DFT results

- WOCl4 adsorbed on bare Cu(111), coverage 1.14 per nm², intact: rev-vdW-DF2 (remark: partly dissociated, with a bond stretched by over 18%) closest bonding distance of adsorbate W to surface Cu 2.59 Å